DFT-PBEsol gives the (001) surface of MnAu2Ag6 in C2/m (6.0 Å film) a highest spin moment of any atom of 4.070 Bohr magnetons.

DFT (r2SCAN) predicts that ordered ScTa0.5Nb0.5O4 in I-4 has a calculated bandgap of 3.84 eV.

hybrid DFT (HSE06) gives Pb substituting for In (next to 3 Cu, 6 In and 2 Ni) in NiCuIn3 in P3m1 (1 in 18) a ΔE_sub of 0.78 eV.

hybrid DFT (HSE06) gives Ta2NbO6(101) surface in P4_2/mnm (8.6 Å thick layer) an EA of 4.46 eV.